an O vacancy with added 2 H near the interface of amorphous SiO2 on amorphous InGaZnO4, 0.7 Å into the amorphous InGaZnO4 from interface 2 | DFT-HSE06 (remark: one site in one model; shallow levels aren't counted; the passivant doesn't stay bonded at the defect; includes a wider rearrangement of the stack; its depth differs with its charge) | stable charge across the gap of amorphous InGaZnO4: 4 e
single oxygen vacancy co-decorated with H and F near the amorphous Al₂O₃/amorphous InGaZnO₄ heterointerface, d_int = 2.4 Å (in a-InGaZnO₄, from interface #1) | DFT-r2SCAN (remark: one site in one model; shallow levels aren't counted) | stable charge across the gap of amorphous InGaZnO4: 2 e